Simulation summary

1. vacuum-separated Hf0.5Zr0.5O2 (001) slab containing 2 cation planes and constructed from the antipolar orthorhombic structure (space group Pbca), clean slab, Hf and Zr on alternating planes, indexed to a 10.0 × 5.2 × 5.1 Å bulk cell: one-shot HSE06 on r2SCAN+rVV10 orbitals and geometries (remark: not checked against measurements; the film left that phase as it relaxed, and what it became depends on the search; the k-mesh can miss a band edge) ionisation energy (face with the higher vacuum level) 8.54 eV, ionisation energy (face with the lower vacuum level) 7.89 eV, electron affinity (face with the higher vacuum level) 3.11 eV, electron affinity (face with the lower vacuum level) 2.46 eV, calculated band gap (counting any surface states) 5.4 eV
2. m-HfO2 (100) slab in vacuum (P21/c, 6 cation layers), after in-plane lattice relaxation, areas referred to the as-cut slab, bare surfaces: one-shot HSE06 on r2SCAN+rVV10 orbitals and geometries (remark: not checked against measurements; the k-mesh can miss a band edge) ionisation energy (mean of both faces) 8.31 eV, electron affinity (mean of both faces) 2.93 eV, calculated band gap (counting any surface states) 5.4 eV
3. freestanding (100)-oriented ZrO2 thin film 6 cation layers thick, cut from the ferroelectric orthorhombic Pca2_1 phase, peroxide-type oxygen adsorption on both sides, 1 O per side per 26 Å² cell, polar c-axis: r2SCAN+rVV10 (remark: the same calculation in HSE06 missed its lab check; it may have no barrier to the lower form; only metastable; the k-mesh can miss a band edge) ionisation energy (from the bulk band edge, mean of both faces) 7.69 eV
4. free-standing (0001) film of 6 cation layers cut from hexagonal (P-3m1) La2O3, indexed with a = 3.9 Å, b = 3.9 Å, c = 6.1 Å, no adsorbates: one-shot HSE06 on r2SCAN+rVV10 orbitals and geometries (remark: not checked against measurements; the k-mesh can miss a band edge) ionisation energy (mean of both faces) 6.43 eV, electron affinity (mean of both faces) 0.97 eV, calculated band gap (counting any surface states) 5.5 eV
5. unsupported (100) nanosheet of 4 cation layers taken from the θ polymorph of Al2O3 (C2/m), indexed with a = 11.8 Å, b = 2.9 Å, c = 5.6 Å, no adsorbates: r2SCAN+rVV10 (remark: the same calculation in HSE06 missed its lab check; the k-mesh can miss a band edge) ionisation energy (from the bulk band edge, mean of both faces) 7.05 eV
6. isolated slab of 3 cation layers cleaved from bulk rutile SnO2 (P42/mnm) along the (100) plane, before adsorption: r2SCAN+rVV10 (remark: the same calculation in HSE06 missed its lab check; the k-mesh can miss a band edge) ionisation energy (from the bulk band edge, mean of both faces) 8.27 eV
7. anatase TiO2 (112) (bulk I41/amd, free-standing slab, 6 cation layers), before adsorption: HSE06 on r2SCAN+rVV10 geometries (remark: this method missed its lab check; the k-mesh can miss a band edge) ionisation energy (from the bulk band edge, mean of both faces) 8.95 eV
8. isolated slab of 6 cation layers cleaved from bulk rutile GeO2 (P42/mnm) along the (001) plane, before adsorption: HSE06 on r2SCAN+rVV10 geometries (remark: not checked against measurements; the k-mesh can miss a band edge) ionisation energy (mean of both faces) 8.21 eV, electron affinity (mean of both faces) 5.64 eV, calculated band gap (counting any surface states) 2.6 eV
9. isolated GaN(10-10) slab of 6 cation planes built from the P6_3mc wurtzite phase, 2×1 supercell, 2 HCl adsorbed on each surface per 33 Å² cell: r2SCAN+rVV10 (remark: the same calculation in HSE06 missed its lab check; sensitive to the arrangement of H; the k-mesh can miss a band edge) ionisation energy (from the bulk band edge, mean of both faces) 7.65 eV